Compound	Case	Theory	Remark	Result
thermal ALD of RuSi using RuF5 followed by SiHCl3 and then H2 on Ru/Si-terminated CsCl-type RuSi(110)	doses: 10 Pa for 2 s then 100 Pa for 10 s then 100 Pa for 10 s, with 5 s purges	a mean-field microkinetic model on rev-vdW-DF2 (worse than guessing on published processes)	this model missed its lab check; some by-products' volatility is assumed; saturation is unsure, as dense layers rebuild the surface; by-products leave only because the model's crowding weakens their binding; self-limited growth, off the film's composition; the outcome rests on a by-product's vapour pressure, which is very unsure	net growth per cycle of ruthenium at a deposition temperature of 100 °C 4.9 atoms/nm²; net growth per cycle of silicon at a deposition temperature of 100 °C 0.34 atoms/nm²
thermal ALD of Ru on Ru(0001) from Ru(acac)3, then CH3OH	doses: 10 Pa for 2 s then 100 Pa for 10 s, with 5 s purges, acac: acetylacetonate	a mean-field microkinetic model on rev-vdW-DF2 (worse than guessing on published processes)	this model missed its lab check; the model has no sink for the precursor's carbon, so any that stays limits growth; no growth of Ru, with solid C favoured; that may be false, as this functional puts deposition too far uphill	net growth per cycle of ruthenium at a deposition temperature of 200 °C 0.00 atoms/nm²; net growth per cycle of ruthenium at a deposition temperature of 300 °C 0.00 atoms/nm²; net growth per cycle of ruthenium at a deposition temperature of 400 °C 0.00 atoms/nm²